DFT results

crystal, method, remark, result
amorphous Hf19.2Al18.5O54.9N7.5, r2SCAN+rVV10, a learned potential made the glass, Cahill-Pohl minimum thermal conductivity at room temperature 1.1 W/(m·K); high-temperature minimum thermal conductivity (Cahill model) 1.3 W/(m·K); P-wave velocity VP 5.54 km s⁻¹; S-wave velocity 2.93 km s⁻¹
amorphous Ge21Si9S70, HSE06, a learned potential made the glass, theoretical band gap excluding tail states 3.322 eV